First-principles data

(2×1) Si(100) with Cl on every dimer atom, one each, etch step (*Si)2(*SiCl)Si• + HBr(g) → (*Si)2(*SiCl)SiBr + H(g) (the dangling bond taking Br from HBr), simulation cell with a 1.18 nm² cross-section parallel to the surface | transition-state theory on HSE06-D3(BJ)//r2SCAN+rVV10 (remark: this method missed its lab check on barriers; semilocal DFT tends to lower or remove radicals' barriers) | log10 of the rate in s⁻¹ at which a free site reacts over the barrier with the gas at 1 Torr, 25 °C -0.9 | log10 of the rate in s⁻¹ at which a free site reacts over the barrier with the gas at 1 Torr, 250 °C 1.2 | log10 of the rate in s⁻¹ at which a free site reacts over the barrier with the gas at 1 Torr, 600 °C 2.5 | log10 of the first-order rate constant in s⁻¹ for reaction of the adsorbed reactant at 25 °C 3.5 | log10 of the first-order rate constant in s⁻¹ for reaction of the adsorbed reactant at 250 °C 7.6 | log10 of the first-order rate constant in s⁻¹ for reaction of the adsorbed reactant at 600 °C 9.9
α-cristobalite SiO2(101) with 4.9 single silanols per nm², reaction O-SiMe3* + SiCl4 → O-SiCl3* + SiMe3Cl (inhibitor's displacement; following O-H* + SiMe3(NMe2) → O-SiMe3* + HNMe2; the grafted Si is bonded to one O of the surface), 1.63 nm² cell | transition-state theory on ωB97M-V//r2SCAN+rVV10 (remark: not checked against measurements) | decadic logarithm of the rate per available site in 1/s, from the gas phase over the barrier, at 1 Torr and 100 °C -32.1 | decadic logarithm of the rate per available site in 1/s, from the gas phase over the barrier, at 1 Torr and 200 °C -25.4 | decadic logarithm of the rate per available site in 1/s, from the gas phase over the barrier, at 1 Torr and 300 °C -21.1 | decadic logarithm of the rate per available site in 1/s, from the gas phase over the barrier, at 1 Torr and 400 °C -18.0 | log₁₀ of the first-order rate constant for reaction from the adsorbed state, in s⁻¹, at 100 °C -26.8 | log₁₀ of the first-order rate constant for reaction from the adsorbed state, in s⁻¹, at 200 °C -19.0
fluorinated wurtzite ZnO(10-10) with 11.9 F/nm², ligand transfer F* + SiCl3(CH3) → Cl* + SiFCl2(CH3), which hands Cl to a top Zn atom (originally bonded to 4 F and 1 O), simulation cell with a 1.34 nm² cross-section parallel to the surface | transition-state theory on r2SCAN+rVV10 (remark: this method missed its lab check on barriers; the surface is metastable, as it has a lower form) | log10 of the rate in s⁻¹ at which a free site reacts over the barrier with the gas at 1 Torr, 150 °C 0.3 | log10 of the rate in s⁻¹ at which a free site reacts over the barrier with the gas at 1 Torr, 250 °C 0.4 | log10 of the rate in s⁻¹ at which a free site reacts over the barrier with the gas at 1 Torr, 350 °C 0.4 | log10 of the first-order rate constant in s⁻¹ for reaction of the adsorbed reactant at 150 °C 5.2 | log10 of the first-order rate constant in s⁻¹ for reaction of the adsorbed reactant at 250 °C 6.5 | log10 of the first-order rate constant in s⁻¹ for reaction of the adsorbed reactant at 350 °C 7.3
H-covered Si(001)-2×1, reaction Si3H8(g) + H* → SiH3* + Si2H6(g) (exchange with a surface group; the molecule's Si atom gives one of its own H atoms to the leaving group, and takes the surface's) at a surface Ge atom next to Si, 2.36 nm² cell | transition-state theory on ωB97M-V//r2SCAN+rVV10 (remark: not checked against measurements) | decadic logarithm of the rate per available site in 1/s, from the gas phase over the barrier, at 1 Torr and 400 °C -8.8 | decadic logarithm of the rate per available site in 1/s, from the gas phase over the barrier, at 1 Torr and 600 °C -6.5 | decadic logarithm of the rate per available site in 1/s, from the gas phase over the barrier, at 1 Torr and 800 °C -5.0 | decadic logarithm of the rate per available site in 1/s, from the gas phase over the barrier, at 1 Torr and 1000 °C -3.9 | log₁₀ of the first-order rate constant for reaction from the adsorbed state, in s⁻¹, at 400 °C -0.8 | log₁₀ of the first-order rate constant for reaction from the adsorbed state, in s⁻¹, at 600 °C 2.2
H-terminated Ge(110), reaction SiH2Cl2(g) + H* → SiHCl2* + H2(g) (exchange with a surface group; the two bonds swap partners) at a surface Ge atom, cell cross-section 1.36 nm² parallel to the surface | transition-state theory on ωB97M-V//r2SCAN+rVV10 (remark: not checked against measurements) | decadic logarithm of the rate per available site in 1/s, from the gas phase over the barrier, at 1 Torr and 300 °C -18.2 | decadic logarithm of the rate per available site in 1/s, from the gas phase over the barrier, at 1 Torr and 400 °C -15.2 | decadic logarithm of the rate per available site in 1/s, from the gas phase over the barrier, at 1 Torr and 500 °C -13.0 | log₁₀ of the first-order rate constant for reaction from the adsorbed state, in s⁻¹, at 300 °C -9.5 | log₁₀ of the first-order rate constant for reaction from the adsorbed state, in s⁻¹, at 400 °C -6.3 | log₁₀ of the first-order rate constant for reaction from the adsorbed state, in s⁻¹, at 500 °C -3.9
otherwise H-terminated 4H-SiC(0001) with bilayer steps, reaction C2H4(g) → C2H4* (addition to dangling bonds; one C atom bonds to each site) at an atom of a step's edge and the lower terrace's nearest (bare C and bare Si), cell cross-section 2.62 nm² parallel to the surface | transition-state theory on RPBE//r2SCAN+rVV10 (remark: r2SCAN+rVV10 missed its lab check on barriers) | decadic logarithm of the rate per available site in 1/s, from the gas phase over the barrier, at 1 Torr and 1100 °C 1.0 | decadic logarithm of the rate per available site in 1/s, from the gas phase over the barrier, at 1 Torr and 1350 °C 1.4 | decadic logarithm of the rate per available site in 1/s, from the gas phase over the barrier, at 1 Torr and 1600 °C 1.7
bare a-HfO2, etch step CHF3(g) → CF2 (near the surface, with no covalent bond to it) + F (on 1 Hf) + H (on 1 O) (CHF3 breaking its C-F bond), simulation cell with a 1.19 nm² cross-section parallel to the surface | transition-state theory on r2SCAN+rVV10 (remark: not checked against measurements; one patch of a glass that a learned potential made) | log10 of the rate in s⁻¹ at which a free site reacts over the barrier with the gas at 1 Torr, 600 °C 4.5 | log10 of the first-order rate constant in s⁻¹ for reaction of the adsorbed reactant at 25 °C 5.9 | log10 of the first-order rate constant in s⁻¹ for reaction of the adsorbed reactant at 250 °C 8.8 | log10 of the first-order rate constant in s⁻¹ for reaction of the adsorbed reactant at 600 °C 10.5
clean 2×1-reconstructed Si(001) surface with one P atom at the nearest like surface site to which the reaction site is not bonded, reaction SiH3CH3(g) → SiH2CH3* + H* (dissociative adsorption) at the two atoms of one dimer (bare Si and bare Si), cell cross-section 2.36 nm² parallel to the surface | transition-state theory on rev-vdW-DF2//r2SCAN+rVV10 (remark: r2SCAN+rVV10 missed its lab check on barriers) | decadic logarithm of the rate per available site in 1/s, from the gas phase over the barrier, at 1 Torr and 400 °C 2.4 | decadic logarithm of the rate per available site in 1/s, from the gas phase over the barrier, at 1 Torr and 600 °C 2.3 | decadic logarithm of the rate per available site in 1/s, from the gas phase over the barrier, at 1 Torr and 800 °C 2.3 | decadic logarithm of the rate per available site in 1/s, from the gas phase over the barrier, at 1 Torr and 1000 °C 2.3 | log₁₀ of the first-order rate constant for reaction from the adsorbed state, in s⁻¹, at 400 °C 9.2 | log₁₀ of the first-order rate constant for reaction from the adsorbed state, in s⁻¹, at 600 °C 9.9
AlN(10-10), with one F on each top Al and one H on each top N, etch step *NH + HF(g) → F (on 1 Al) + *NH-H (HF splitting its H-F bond), 0.93 nm² cell | transition-state theory on RPBE//r2SCAN+rVV10 (remark: not checked against measurements) | log base 10 of the number of barrier crossings per second per open site from the gas at 25 °C and 1 Torr -27.2 | log base 10 of the number of barrier crossings per second per open site from the gas at 250 °C and 1 Torr -14.6 | log base 10 of the number of barrier crossings per second per open site from the gas at 600 °C and 1 Torr -7.8 | base-10 logarithm of the first-order rate constant in s⁻¹ for reaction of the adsorbed reactant at 25 °C -19.3
α-AlF3(01-12) with a single AlF3 ad-unit, ligand transfer F* + BCl3 → Cl* + BFCl2, which hands Cl to the added Al atom (originally bonded to 5 F; already with 2 Cl in place of as many F), simulation cell with a 1.92 nm² cross-section parallel to the surface | transition-state theory on r2SCAN+rVV10 (remark: this method missed its lab check on barriers; a higher saddle may lie on the way; the barrier may be largely the molecule's release from another site) | log10 of the rate in s⁻¹ at which a free site reacts over the barrier with the gas at 1 Torr, 250 °C -4.1 | log10 of the rate in s⁻¹ at which a free site reacts over the barrier with the gas at 1 Torr, 350 °C -3.2 | log10 of the first-order rate constant in s⁻¹ for reaction of the adsorbed reactant at 150 °C -5.5 | log10 of the first-order rate constant in s⁻¹ for reaction of the adsorbed reactant at 250 °C -1.9 | log10 of the first-order rate constant in s⁻¹ for reaction of the adsorbed reactant at 350 °C 0.6
beta-Si3N4 (0001) surface, 6.0 NH2/nm² + 6.0 NH/nm², reaction N-H* + SiH3(NSi2H6) → N-SiH2(NSi2H6)* + H2 (first ligand exchange), cell cross-section 1.50 nm² parallel to the surface | transition-state theory on r2SCAN+rVV10 (remark: this method missed its lab check on barriers) | decadic logarithm of the rate per available site in 1/s, from the gas phase over the barrier, at 1 Torr and 100 °C -9.7 | decadic logarithm of the rate per available site in 1/s, from the gas phase over the barrier, at 1 Torr and 200 °C -7.9 | decadic logarithm of the rate per available site in 1/s, from the gas phase over the barrier, at 1 Torr and 300 °C -6.7 | decadic logarithm of the rate per available site in 1/s, from the gas phase over the barrier, at 1 Torr and 400 °C -5.9 | log₁₀ of the first-order rate constant for reaction from the adsorbed state, in s⁻¹, at 100 °C -3.2 | log₁₀ of the first-order rate constant for reaction from the adsorbed state, in s⁻¹, at 200 °C -0.2